Computed values

[PBEsol with a finer k-mesh on r2SCAN+rVV10 geometries] a shorted capacitor of wurtzite Al0.67Sc0.33N (0001) between Pt(111) electrodes, 8 cation planes thick, ordered alloy with zigzag chains of the rarer cation, fcc Pt strained to fit the film, abrupt single-domain model, with W in place of the metal of the electrode's first plane at its top interface, at the top electrode (remark: the same calculation in r2SCAN+rVV10 missed its lab check; an electrode reconstructed; includes any change in the interface's bonding): change in the electron barrier on polarization switching (pointing away from the electrode minus toward it) = -0.76 eV
[RPBE on r2SCAN+rVV10 geometries] orthorhombic (Pca2_1) Hf0.5Zr0.5O2(001) ferroelectric capacitor with Hf-terminated HfN(111) electrodes at zero bias, 8 cation layers, ordered alloy, rock-salt HfN strained to match the film, abrupt interfaces, single domain, polarization referenced to cubic fluorite (remark: the same calculation in r2SCAN+rVV10 missed its lab check; the electrode is strained by up to 5.3%; includes any change in the interface's bonding): change in the electron barrier on polarization switching (pointing away from the electrode minus toward it) = 0.49 eV
[RPBE on r2SCAN+rVV10 geometries] a shorted capacitor of polar (Pca21) Hf0.5Zr0.5O2 (111) between Ir(111) electrodes, 10 cation planes thick, ordered alloy, fcc Ir strained to fit the film, abrupt single-domain model, polarization counted from cubic fluorite (remark: the same calculation in r2SCAN+rVV10 missed its lab check; includes any change in the interface's bonding): change in the electron barrier on polarization switching (pointing away from the electrode minus toward it) = -0.14 eV
[r2SCAN+rVV10] orthorhombic (Pca2_1) Hf0.5Zr0.5O2(001) ferroelectric capacitor with W(110) electrodes at zero bias, 8 cation planes thick, ordered alloy, bcc W strained to fit the film, abrupt single-domain model, polarization counted from cubic fluorite, with Nb in place of all the outermost cations and 1/2 O added for each outermost cation at its top interface, at the bottom electrode (remark: this method missed its lab check; includes any change in the interface's bonding): change in the electron barrier on polarization switching (pointing away from the electrode minus toward it) = -0.51 eV, effective screening length = -0.040 Å
[r2SCAN+rVV10] a shorted capacitor of wurtzite Al0.67Sc0.33N (0001) between Mo(110) electrodes, 8 cation planes thick, ordered alloy with zigzag chains of the rarer cation, bcc Mo strained to fit the film, single domain, with 1/3 O added for each outermost cation at its top interface, at the top electrode (remark: this method missed its lab check; an interface reacted; includes any change in the interface's bonding): change in the electron barrier on polarization switching (pointing away from the electrode minus toward it) = 0.15 eV, effective screening length = 0.006 Å
[PBEsol on r2SCAN+rVV10 geometries] orthorhombic (Pca2_1) ZrO2(001) ferroelectric capacitor with Pd(111) electrodes at zero bias, 8 cation layers thick, fcc Pd strained to match the film, abrupt interfaces, single domain, polarization referenced to cubic fluorite (remark: the same calculation in r2SCAN+rVV10 missed its lab check; the electrode is strained by up to 5.9%; includes any change in the interface's bonding): change in the electron barrier on polarization switching (pointing away from the electrode minus toward it) = -0.65 eV
[TASK on r2SCAN+rVV10 geometries] orthorhombic (Pca2_1) Hf0.5Zr0.5O2(001) ferroelectric capacitor with Ta-terminated TaN(111) electrodes at zero bias, 8 cation planes thick, ordered alloy, rock-salt TaN strained to fit the film, abrupt single-domain model, polarization counted from cubic fluorite, with 1/2 O removed and 1/2 N added for each outermost cation at its top interface, at the top electrode (remark: the same calculation in r2SCAN+rVV10 missed its lab check; an electrode reconstructed; a band edge is near the Fermi level in r2SCAN+rVV10, so carriers may spill into the film; electrons in the film probably pin an interface's barrier; includes any change in the interface's bonding): change in the electron barrier on polarization switching (pointing away from the electrode minus toward it) = 1.47 eV
[RPBE on r2SCAN+rVV10 geometries] a shorted capacitor of tetragonal (P4mm) PbZr0.5Ti0.5O3 (001) between Ni-ended NiAl(001) electrodes, 17 cation planes thick, ending in (Zr,Ti)O2, ordered alloy, CsCl-type NiAl strained to fit the film, abrupt single-domain model (remark: the same calculation in r2SCAN+rVV10 missed its lab check; carriers spilled into the film in r2SCAN+rVV10, so barriers and fields reflect a pinned band edge, not the interface; includes any change in the interface's bonding): change in the electron barrier on polarization switching (pointing away from the electrode minus toward it) = 1.27 eV